Simulation summary

compound  space group  theory  remark  result
Ba₄Nb₂TeO₁₂  R3m, no. 160  r²SCAN  signs depend on the cell's orientation  electro-optic coefficient r51 -8.52 pm/V; electro-optic coefficient r33 -6.39 pm/V; electro-optic coefficient r13 -3.63 pm/V; electro-optic coefficient r22 -3.26 pm/V
W2MoS6  P-6m2  r2SCAN+rVV10  -  mean atomic volume 19 Å^3/atom